- P63/mmc La(0001) on Pa-3 ZnSe2(100): r2SCAN+rVV10 (remark: this method failed a lab check: work of separation) work of separation 4.13 J/m²
- tetragonal AgInSe$_{2}$ (101) deposited on tetragonal CdGeAs$_{2}$ (101), lattice match 2: r2SCAN+rVV10 work of separation 0.62 J/m², shortest distance across 2.58 Å, interface dipole 0.63 eV
- Pt (111) on a rock salt-type NaCl (001) substrate: r2SCAN+rVV10 (remark: this method failed a lab check: a work of adhesion's change between two substrates) work of separation 0.54 J/m², work of adhesion (at most twice the metal's surface energy) 0.54 J/m², contact angle 138 degrees
- P63/mcm Zr5Si3(0001) on Fd-3m Ge(111): r2SCAN+rVV10 (remark: this method failed a lab check: work of separation) work of separation 2.75 J/m²
- Sn (100) on a BaO-terminated cubic perovskite-type BaTiO$_{3}$ (001) substrate: r2SCAN+rVV10 (remark: the interface didn't stay intact; this method failed a lab check: a work of adhesion's change between two substrates) work of separation 0.61 J/m², work of adhesion (at most twice the metal's surface energy) 0.61 J/m², contact angle 88 degrees
- P63/mmc Mg(10-10) on F-43m BeSe(110): r2SCAN+rVV10 (remark: this method failed a lab check: work of separation) work of separation 0.65 J/m²
- P4/mmm CoPt(101) on I4/mcm TiSb2(112): r2SCAN+rVV10 work of separation 2.83 J/m², shortest distance across 2.55 Å, contact potential 0.46 eV
- c-BN (110) deposited on tetragonal HgCdTe$_{2}$ (001) [zincblende (100)]: r2SCAN+rVV10 work of separation 0.26 J/m², shortest distance across 3.12 Å, interface dipole -0.14 eV